DFT results

When Ge2MoN4 in Imma is calculated with HSE06 hybrid DFT, the calculated band-gap energy is 0.00 eV.